Simulation summary

When the second intermediate in the aqueous cleavage of the Si-N bond of Si(OH)3-NHCH3 (a cluster model of SiCN) by OH⁻ (3 further explicit waters, etchant at 1 mol/L, associative path; at this point: adduct) is calculated with B3LYP-D4/C-PCM, the Si-N distance (bond to the leaving group) is 2.028 Å. We ran B3LYP-D4/C-PCM on the first intermediate in the aqueous cleavage of the Si-N bond of Si(NHSiH3)(OSiH3)(OH)-NHSiH3 (a cluster model of silicon oxynitride) by HF (3 further explicit waters, etchant at 1 mol/L, associative path; at this point: adduct) and found that its Si-N distance (bond to the leaving group) is 1.723 Å, its Si-F distance (new bond) is 1.743 Å and its angle between the new bond and the bond to the leaving group is 90 degrees. When gaseous Si(NMe2)2(OH)⁺ (singlet, cation of: bis(dimethylamido)(hydroxo)silicon) is calculated with ωB97X-D3(BJ), the Si-N distance (center to ligand) is 1.642 Å, the Si-O distance is 1.592 Å, the N-Si-N angle is 125 degrees, the smallest N-Si-O angle is 115 degrees and the largest N-Si-O angle is 121 degrees. We ran B3LYP-D4/C-PCM on the first transition state for Si-N bond cleavage in the silicon nitride cluster model Si(OH)3-NHSi(OH)3 by HF in water (3 further explicit waters, etchant at 1 mol/L, associative path; at this point: Si-F forms) and found that its Si-N distance (bond to the leaving group) is 1.833 Å, its magnitude of the imaginary frequency is 182 cm-1, its Si-F distance (forming bond) is 2.309 Å and its angle between the forming bond and the bond to the leaving group is 78 degrees. We ran B3LYP-D4/C-PCM on the first intermediate in the aqueous cleavage of the Si-N bond of Si(NHSiH3)3-NH2 (a cluster model of silicon nitride) by H3PO4 (3 further explicit waters, etchant at 1 mol/L, associative path; at this point: adduct) and found that its Si-N distance (bond to the leaving group) is 2.035 Å, its Si-O distance (new bond) is 1.822 Å and its angle between the new bond and the bond to the leaving group is 175 degrees. When TS3 of the aqueous Si(NH2)F2-N(SiH3)2 + HF reaction (Si–N cleavage, cluster model of SiN_x) (3 further explicit waters, etchant at 1 mol/L, associative path; at this point: 3 H transfers) is calculated with B3LYP-D4/C-PCM, the Si-N distance (bond to the leaving group) is 1.879 Å and the magnitude of the imaginary frequency is 490 cm-1. We ran B3LYP-D4/C-PCM on the fourth intermediate in the aqueous cleavage of the Si-N bond of Si(NH2)2F-NHSiH3 (a cluster model of silicon nitride) by HF (3 further explicit waters, etchant at 1 mol/L, associative path; at this point: adduct) and found that its Si-N distance (bond to the leaving group) is 1.956 Å, its Si-O distance (new bond) is 1.701 Å and its angle between the new bond and the bond to the leaving group is 92 degrees. When the second transition state in the aqueous cleavage of the Si-N bond of Si(NH2)2-NH in the ring Si(NH2)2NH(SiH2NH) (a cluster model of silicon nitride) by water (helped by H3PO4) (3 further explicit waters, etchant at 1 mol/L, associative path; at this point: 2 H transfers) is calculated with B3LYP-D4/C-PCM, the Si-N distance (bond to the leaving group) is 1.900 Å and the magnitude of the imaginary frequency is 897 cm-1. We ran B3LYP-D4/C-PCM on the fourth intermediate in the aqueous cleavage of the Si-N bond of Si(NH2)3-NHSiH3 (a cluster model of silicon nitride) by H3PO4 (3 further explicit waters, etchant at 1 mol/L, associative path; at this point: adduct) and found that its Si-N distance (bond to the leaving group) is 1.993 Å, its Si-O distance (new bond) is 1.671 Å and its angle between the new bond and the bond to the leaving group is 87 degrees. We ran ωB97X-D3(BJ) on the gas-phase reaction Si(CH3)3(N(CH3)2) + Si(CH3)(OSiH3)3 → Si(CH3)4 + Si(OSiH3)3(N(CH3)2) (second reactant: a molecular model of a methyl; surface modeled: a low-k organosilicate) and found that its Si-N distance (reacting bond in the first reactant) is 1.74 Å, its Si-N Mayer bond order (reacting bond in the first reactant) is 1.07, its Hirshfeld charge on the Si in the first reactant is 0.41 e, its Si-C distance (reacting bond in the second reactant) is 1.84 Å, its Si-C Mayer bond order (reacting bond in the second reactant) is 1.22 and its Hirshfeld charge on the Si at the reaction site in the second reactant is 0.57 e. When the gas-phase reaction HF + cyclo[NHSiH2NHSiH2] → NH2SiH2NHSiH2F (second reactant: a molecular model of a silazane ring of two Si; surface modeled: silicon nitride) is calculated with ωB97X-D3(BJ) (remark: a structure keeps a stray imaginary mode), the Si-N distance (reacting bond in the second reactant) is 1.73 Å, the Si-N Mayer bond order (reacting bond in the second reactant) is 1.05 and the Hirshfeld charge on the Si at the reaction site in the second reactant is 0.42 e. When the fifth intermediate in the aqueous cleavage of the Si-N bond of SiF3-N(SiH3)2 (a cluster model of silicon nitride) by water (helped by HF) (3 further explicit waters, etchant at 1 mol/L, associative path; at this point: adduct) is calculated with B3LYP-D4/C-PCM, the Si-N distance (bond to the leaving group) is 1.999 Å, the Si-O distance (new bond) is 1.635 Å and the angle between the new bond and the bond to the leaving group is 88 degrees. We ran B3LYP-D4/C-PCM on TS1 for Si–N bond cleavage in SiF3–NHSiH3 (silicon nitride cluster model) by OH⁻ in water (3 further explicit waters, etchant at 1 mol/L, associative path; at this point: Si-O forms and H transfer) and found that its Si-N distance (bond to the leaving group) is 1.660 Å, its magnitude of the imaginary frequency is 62 cm-1, its Si-O distance (forming bond) is 2.869 Å and its angle between the forming bond and the bond to the leaving group is 79 degrees. We ran B3LYP-D4/C-PCM on the second transition state in the aqueous cleavage of the Si-N bond of Si(NHSiH3)(NH2)2-NHSiH3 (a cluster model of silicon nitride) by water (3 further explicit waters, in pure water, associative path; at this point: H transfer) and found that its Si-N distance (bond to the leaving group) is 1.925 Å and its magnitude of the imaginary frequency is 898 cm-1. We ran B3LYP-D4/C-PCM on the third intermediate in the aqueous cleavage of the Si-N bond of Si(NHSiH3)2F-NHSiH3 (a cluster model of silicon nitride) by HF with acetic acid (3 further explicit waters, etchant at 1 mol/L, its parts already together, associative path; at this point: adduct) and found that its Si-N distance (bond to the leaving group) is 1.867 Å. We ran B3LYP-D4/C-PCM on the second intermediate in the aqueous cleavage of the Si-N bond of Si(OH)3-NHSiH3 (a cluster model of silicon nitride) by HO2⁻ (keeping its O-O bond) (3 further explicit waters, etchant at 1 mol/L, associative path; at this point: adduct) and found that its Si-N distance (bond to the leaving group) is 2.051 Å. We ran B3LYP-D4/C-PCM on the second intermediate in the aqueous cleavage of the Si-N bond of Si(OSiH3)(NH2)2-NHSiH3 (a cluster model of silicon oxynitride) by H3PO4 (3 further explicit waters, etchant at 1 mol/L, associative path; at this point: adduct) and found that its Si-N distance (bond to the leaving group) is 1.717 Å. We ran B3LYP-D4/C-PCM on the first transition state in the aqueous cleavage of the Si-N bond of Si(NHSiH3)2(OH)-NHSiH3 (a cluster model of silicon nitride) by NH2O⁻ (3 further explicit waters, etchant at 1 mol/L, associative path; at this point: Si-O forms) and found that its Si-N distance (bond to the leaving group) is 1.726 Å, its magnitude of the imaginary frequency is 109 cm-1, its Si-O distance (forming bond) is 2.457 Å and its angle between the forming bond and the bond to the leaving group is 80 degrees. When the second intermediate minimum on the reaction profile for Si–N scission by H2PO4⁻ in the water-solvated silicon nitride model cluster Si(NH2)2F-NHSiH3 (3 further explicit waters, etchant at 1 mol/L, associative path; at this point: adduct) is calculated with B3LYP-D4/C-PCM, the Si-N distance (bond to the leaving group) is 1.964 Å, the Si-O distance (new bond) is 1.655 Å and the angle between the new bond and the bond to the leaving group is 91 degrees. We ran B3LYP-D4/C-PCM on Si(NH2)2(OH)-N(SiH3)2 (solvent: water) (before the bond indicated by the dash is attacked) and found that its Si-N distance (bond to the leaving group) is 1.739 Å. When the first intermediate in the aqueous cleavage of the Si-N bond of Si(NH2)2F-NHSiH3 (a cluster model of silicon nitride) by water (2 further explicit waters, in pure water, associative path; at this point: adduct) is calculated with B3LYP-D4/C-PCM, the Si-N distance (bond to the leaving group) is 1.735 Å, the Si-O distance (new bond) is 2.061 Å and the angle between the new bond and the bond to the leaving group is 88 degrees. We ran B3LYP-D4/C-PCM on the second intermediate in the aqueous cleavage of the Si-N bond of Si(NH2)F2-N(SiH3)2 (a cluster model of silicon nitride) by water (helped by H3PO4) (3 further explicit waters, etchant at 1 mol/L, associative path; at this point: adduct) and found that its Si-N distance (bond to the leaving group) is 1.722 Å, its Si-O distance (new bond) is 1.671 Å and its angle between the new bond and the bond to the leaving group is 122 degrees. We ran B3LYP-D4/C-PCM on the first intermediate in the wet etching of silicon nitride by OH⁻(aq), modeled as Si-N bond breaking in the Si(NH2)2F-NHSiH3 cluster (4 further explicit waters, etchant at 1 mol/L, associative path; at this point: adduct) and found that its Si-N distance (bond to the leaving group) is 1.746 Å, its Si-O distance (new bond) is 1.800 Å and its angle between the new bond and the bond to the leaving group is 90 degrees. We ran B3LYP-D4/C-PCM on the third intermediate in the aqueous cleavage of the Si-N bond of Si(NHSiH3)3-NH2 (a cluster model of silicon nitride) by HF with H3PO4 (3 further explicit waters, etchant at 1 mol/L, its parts already together, associative path; at this point: adduct) and found that its Si-N distance (bond to the leaving group) is 1.979 Å.